Calculated properties

MoCu3RuNi3 (Cm) was studied in DFT (PBEsol), where its density of electronic states g(E) within roughly 0.4 eV on either side of the Fermi level equals 1.001 states/eV per atom and its total-energy difference E − E(ordered Pmm2) equals -64.63 meV per atom. Within rev-vdW-DF2, Ta3MoSe6Te2 (Pmm2) is found to have a density of electronic states g(E) within roughly 0.4 eV on either side of the Fermi level of 0.656 states/eV per atom. La3Sc3P2As3Sb (Cm, no. 8) was studied in HSE06 hybrid DFT, where its density of electronic states g(E) within roughly 0.4 eV on either side of the Fermi level equals 0.088 states/eV per atom. WO2 (Pbca, no. 61) was studied in DFT (PBEsol), where its density of electronic states g(E) within roughly 0.4 eV on either side of the Fermi level equals 0.360 states/eV per atom.